Calculated properties

| formula | space group | case | theory | density of states within about 0.4 eV of the Fermi level [states/eV per atom] |
|---|---|---|---|---|
| monoclinic Zn2CuRu | C2/m, monoclinic | neutral O interstitial, 36-atom simulation cell | GGA-PBEsol | 0.552 |